Calculations on a (10-10)-oriented Sc4Au3Ge surface (R-3m) (slab thickness = 5.5 Å) with DFT-LDA yield an average DOS within approximately ±0.2 eV of the Fermi level of 0.797 states/eV per atom.
With HSE06 hybrid DFT, we obtain for a (101)-oriented Y3ScAg2 surface (P4/mmm) (slab thickness = 17.0 Å) an average DOS within approximately ±0.2 eV of the Fermi level of 0.709 states/eV per atom.
With GGA-PBEsol, we obtain for a (001)-oriented Sr2Ga3 surface (Cmcm) (slab thickness = 10.8 Å) an average DOS within approximately ±0.2 eV of the Fermi level of 0.661 states/eV per atom.
Calculations on a (10-10)-oriented Y3PtAl3Si2 surface (P-62m) (slab thickness = 17.8 Å) with GGA-PBEsol yield an average DOS within approximately ±0.2 eV of the Fermi level of 0.344 states/eV per atom.
Calculations on a (001) film of Fe2Pd6Ag (about 8 Å thick (on the ordered crystal's own axes)) with MS0 yield an average DOS within approximately ±0.2 eV of the Fermi level of 0.635 states/eV per atom, a spin polarization ratio near the Fermi energy of -51.52 % and a largest on-site spin moment of 3.493 μB.
With LDA (VWN), we obtain for a (110)-oriented TaMo2 surface (P4/mmm) (slab thickness = 4.5 Å) an average DOS within approximately ±0.2 eV of the Fermi level of 1.224 states/eV per atom.
With r2SCAN meta-GGA, we obtain for a (110)-oriented NiSn6Bi surface (C2/m) (slab thickness = 17.1 Å) an average DOS within approximately ±0.2 eV of the Fermi level of 0.416 states/eV per atom.
With GGA-PBEsol, we obtain for a (110)-oriented InGaAsSb surface (P4mm) (slab thickness = 16.1 Å) an average DOS within approximately ±0.2 eV of the Fermi level of 0.287 states/eV per atom.
Calculations on a (11-20)-oriented delta-Pd2Al3 surface (slab thickness = 6.3 Å) with r2SCAN+D3(BJ) (remark: doubtful: the k-mesh, or the interpolation on it, may be too coarse) yield an average DOS within approximately ±0.2 eV of the Fermi level of 0.443 states/eV per atom.
Calculations on Sc2NiGa (P4/mmm) with r2SCAN-L yield an average DOS within approximately ±0.2 eV of the Fermi level of 0.595 states/eV per atom and a Fermi velocity averaged over the Fermi surface of 3.916 10⁵ m/s.
Calculations on the (110) surface of Mo5Pt4 (I4/mmm) (17.7 Å film) with r2SCAN meta-GGA yield an average DOS within approximately ±0.2 eV of the Fermi level of 0.865 states/eV per atom.
Calculations on a two-dimensional structure of NbMn2S6 (C2/m) (1 ML) with r2SCAN+rVV10 yield an average DOS within approximately ±0.2 eV of the Fermi level of 0.311 states/eV per atom, a spin polarization ratio near the Fermi energy of -69.33 % and a largest on-site spin moment of 2.874 μB.